DFT results

| Formula | Case | Method | Integrated spin density summed over all C sites [electrons] | Integrated spin density summed over all Cl sites [electrons] | Integrated spin density summed over all N sites [electrons] | Integrated spin density summed over all Si sites [electrons] |
|---|---|---|---|---|---|---|
| 4H-SiC | nearest-neighbor Cl_{C}–N_{i} pair, 4H, charge state -1, S = 1/2, hexagonal C site, approximately Cs symmetry | PBEsol on HSE06 geometries | 0.37 | 0.02 | 0.01 | 0.61 |